At the WC level, TiHfO4 (Cmmm) shows a computed bandgap energy of 2.15 eV. Experiment gives TiHfO4 (orthorhombic, Pbcn) an optical gap of 3.42 eV (nanostructure, nanocrystalline sputtered film, allowed indirect transition, optical transmission).